Simulation summary

Tetrakis(dimethylamido)hafnium adsorbed on a full inhibitor layer of 1,2,4-triazole (bound by triazole → C2H2N3* + ½ H2; 5.4 per nm²) on clean Cu(111) surface (A = 1.48 nm², P = 10 Pa) was studied in transition-state theory on rev-vdW-DF2//r²SCAN+rVV10 (remark: not checked against measurements; with estimated vibrations), where its log10(θ) at adsorption-desorption equilibrium for the intact molecule, 250 °C, reactions ignored equals -2.1.
Within r²SCAN + harmonic transition-state theory, a regular Si-N bond near the interface of nitrided SiO2 on 4H-SiC(11-20) (0.8 Å into the 4H-SiC from interface 1, total charge 0, reaction: Si-N + H2 → Si-H + H-N) (remark: one path at one site in one model; only H's modes are counted; no tunnelling; not checked against measurements) is found to have a forward H/D kinetic isotope effect at 125 °C of 1.3, a forward H/D kinetic isotope effect at 400 °C of 1.7, a reverse-rate isotope ratio, H over D, at T = 125 °C of 3.7 and a reverse-rate isotope ratio, H over D, at T = 400 °C of 2.4.
A Ti atom (bonded to 2 O at 1.95 to 2.23 Å and 4 N at 1.97 to 2.19 Å; 3.1 Å from the defect's centre; in the electrode's outer plane) at Al on N's site (2.0 Å into the monoclinic ZrO2(010) from the electrode's outer plane) in a stack of monoclinic ZrO2(010) slab contacted on both sides by TiN(001), with a surplus of 5.5 O atoms nm⁻² was studied in r²SCAN ΔSCF (remark: atoms' shifts narrowly missed their lab check; one small model of the interface; includes a wider rearrangement of the stack; atoms move off their sites), where its Ti 2p3/2 binding energy relative to the Fermi level, calibrated to one measured line equals 455.45 eV and its ΔE_B(Ti 2p) relative to the electrode-interior average without the defect equals 0.40 eV.
Within r²SCAN with semicore states, an In atom (bonded to 6 O at 2.08 to 2.29 Å) in a-InGaZnO (In:Ga:Zn = 5:1:6) (melt-quench model no. 3, without defects) (remark: such values missed their lab check, which had only other elements; a learned potential made the glass; the sign means little, as η is near 1) is found to have a ¹¹⁵In NQCC (C_Q) of -199 MHz.